Within ωB97M-V//ωB97X-D3(BJ), the gas-phase dissociative electron attachment e⁻ + C2F5Br → CF2BrCF2⁻ (as loosely held pieces) + F (parent molecule: bromopentafluoroethane) (remark: not checked against measurements) is found to have a thermodynamic energy threshold E_thr at 0 K of 2.46 eV.

Within rev-vdW-DF2, acac_ad + HCOOH_ad → Hacac_ad + HCOO_ad on the (111) surface of Ir (Hacac: acetylacetone (enol), acac: acetylacetonate) (remark: this method missed its lab check) is found to have an activation energy relative to the separately adsorbed reactants of 0.07 eV.

a free pair of neutral krypton and gold atoms (energetically most favorable electronic state identified) was studied in scalar-relativistic r2SCAN, where its excitation energy from the lowest to the next electron configuration found at 0.35 Å equals 0.50 eV, its excitation energy from the lowest to the next electron configuration found at 0.4 Å equals 0.46 eV, its excitation energy from the lowest to the next electron configuration found at 0.5 Å equals 0.01 eV and its excitation energy from the lowest to the next electron configuration found at 0.6 Å equals 0.80 eV.

Within LAK on r2SCAN geometries, a Zn atom (bonded to 4 O; 2.55 Å from the defect) at interstitial H (charge -1; as a hydroxyl; nearest metals Zn at 2.6 Å, Zn at 2.6 Å, Zn at 2.6 Å, Zn at 2.7 Å and Zn at 2.7 Å) in amorphous Ga-Zn-O with Ga:Zn = 2:1 (remark: such values missed their lab check; a learned potential made the glass; metals trap two of the electrons, and in HSE06 such forms are almost never as stable as charge +1; includes a lasting rearrangement of the glass) is found to have an electric quadrupole interaction constant C_Q(⁶⁷Zn) of -21.8 MHz.

Within r2SCAN on r2SCAN+rVV10 geometries, a surface Mo atom (bonded to 10 Mo, and to O of the adsorbate; 0.1 Å above the adsorbate-free surface's top heavy atom; one of 3 alike) beside reacted CO2 (split into O (on Mo) and CO (on Mo)) on bare Mo(110) (coverage 0.89 per nm²) (remark: other products may be lower) is found to have an initial-state Bader charge of Mo (no core hole) of 0.32 e, a Mo Bader charge (core-hole state, incl. hole charge) of -0.10 e and an initial-state ΔBE(Mo 3d5/2) range across like atoms (max − min) of 0.32 eV.

chlorine impurity at the Σ5 (310)[001] symmetric tilt boundary in fcc copper (on Cu sites, solute coverage 1.24 atoms/nm²) was studied in LAK + Landauer transport (remark: the same calculation in r2SCAN missed its lab check on pure metals' clean boundaries; may not be converged), where its added area-specific resistance vs. the undoped boundary equals 0.167 fΩ m², its specific resistance equals 0.324 fΩ m², its R̄ equals 27.0 % and its Landauer–Büttiker conductance per unit area equals 0.8329 ×10¹⁵ S/m².

Within r2SCAN + transition-state theory, interstitial H in amorphous InGaZnO4 of low density (5.24 g/cm³) (mean over samples) (remark: a learned potential made the glass; the activation energy is too high, to judge by measurements) is found to have a log10 of the defect diffusion coefficient in cm²/s for charge state +1 at 100 °C of -18.4, a log10 of the defect diffusion coefficient in cm²/s for charge state +1 at 200 °C of -14.9, a log10 of the defect diffusion coefficient in cm²/s for charge state +1 at 300 °C of -12.7 and a log10 of the defect diffusion coefficient in cm²/s for charge state +1 at 400 °C of -11.1.

gaseous RhF2(OH) (name: difluoro(hydroxo)rhodium) was studied in B2GP-PLYP-D3(BJ)//ωB97X-D3(BJ), where its relative electronic energy of the singlet (triplet = 0) equals 0.28 eV.

Within PBE0-D3(BJ)//ωB97X-D3(BJ), the gas-phase oxidative addition Ru(tmm)(CO)2 + HI → RuH(tmm)I(CO)2 (tmm: trimethylenemethane) (remark: the same calculation in ωB97M-V missed its lab check on activation energies; the saddle lies below the product) is found to have a ΔH‡(298 K) relative to separated reactants on the singlet surface of -57.6 kJ/mol.

Within r2SCAN, an In atom (bonded to 5 O; 3.84 Å from the defect) at an O vacancy holding one H (charge +1; as H on metal; the missing O was bonded to 2 In and 1 Ga; nearest metals In at 2.1 Å, In at 2.4 Å, Zn at 2.6 Å, Ga at 2.7 Å and Zn at 3.1 Å) in In-Ga-Zn oxide (amorphous, 2:1:1 metal atomic ratio) (remark: such values missed their lab check, which had only other elements; a learned potential made the glass) is found to have an indium-115 quadrupolar coupling C_Q of -281 MHz and an EFG asymmetry parameter η of 0.48.

Within r2SCAN-D4//ωB97X-D3(BJ), gaseous CH3CHF (name: 1-fluoroethyl radical) (remark: not checked against measurements) is found to have an ionisation energy (vertical) of 8.61 eV and a vertical electron detachment energy of the anion of 0.64 eV.

Within vdW-DF2, CpH adsorbed on bare NiSi(010), in the setting Pnma, whose b is the shortest axis (coverage 0.89 per nm², intact) (remark: the thin slab distorts; the surface is metastable, as it has a lower form) is found to have a shortest C-Si bond length between adsorbate and surface of 1.96 Å.

The ligand transfer F* + BBr3 → Br* + BFBr2, which hands Br to a top Al atom (originally bonded to 3 O and 3 F) on F-terminated α-Al2O3(0001) (15.3 F/nm²) (1.37 nm² supercell) was studied in r2SCAN+rVV10 (remark: not checked against measurements), where its initial-state adsorption energy E_ads (negative values indicate binding) equals -0.33 eV and its reaction energy with the surface in its lowest-energy configuration found, separated reactants to separated products equals 0.75 eV.

Within rev-vdW-DF2, a single Ag-for-Rh substitution in the uppermost atomic plane of Rh(100) is found to have a vertical position of Ag above the clean surface's outermost atoms of 0.36 Å, an off-site displacement of Ag of 0.36 Å, a d_min(Ag–Rh) of 2.78 Å, an AIM atomic charge q_Ag of 0.03 e and a maximum displacement of the host atoms of 0.06 Å.

Within r2SCAN+rVV10, Si:Hf0.5Zr0.5O2 in the antipolar Pbca phase, 6.25 cation% Si (in-plane cell vectors of the polar phase's (111) plane scaled by -1% biaxial strain, own orientation of lowest energy, one special quasi-random Hf15Zr15Si2O64 cell) is found to have a V/N_cation of 32.72 Å^3 and a mean in-plane stress (tensile positive) of -1.4 GPa.

The etch step H2O2(g) → H2O (near the surface, with no covalent bond to it) + O (on the site's own Si and its neighbour Ge), with the surface's Si-Ge (the named bond) parted (the first reaction of H2O2 near the Si-Ge dimer bond of (*Ge)2(*GeH)SiH; Ge in place of three of the site's Si neighbours) on Si(100)-(2×1) passivated with one H per dimer atom (two per dimer) (1.18 nm² supercell) was studied in RPBE//r2SCAN+rVV10 (remark: r2SCAN+rVV10 missed its lab check on barriers; another bond may react more easily), where its forward activation barrier starting from the adsorbed reactant equals 0.68 eV, its transition state energy with respect to the separated reactants equals 0.77 eV, its reverse barrier equals 4.69 eV and its overall activation energy, taken as the largest climb from any state to a later one equals 0.77 eV.